Simulation summary

DFT-r2SCAN predicts that Cl on O's site in amorphous InGaZnO4 of low density (4.75 g/cm³) (charge -1, as a chloride ion, with two electrons trapped near it, with Cl bonded to Zn at 2.43 Å, In at 2.64 Å, Zn at 2.70 Å) (remark: a learned potential made the glass; in a larger cell the conduction band may take its electrons) has a highest harmonic wavenumber of the defect's atoms, with the host held of 233 cm-1 and a Bader charge of that Cl of -0.69 e.